Calculated properties

MgCoGe [P4/nmm, no. 129] by r²SCAN (remark: the magnetic order is undecided) -> net moment 0.00 μB/atom
Ho2NiSi3 [P6/mmm, no. 191] by r²SCAN -> density 7.24 g/cm³, energy above competing phases -16 meV/atom, states at Fermi level 0.35 per eV per atom